Calculated properties

MgAl6O10 (#8) was studied in r2SCAN meta-GGA, where its percentage contribution of the strongest mode to the total integrated Raman intensity equals 6.

Within r2SCAN meta-GGA, SmOCl (samarium oxychloride) (#129) is found to have a percentage contribution of the strongest mode to the total integrated Raman intensity of 34.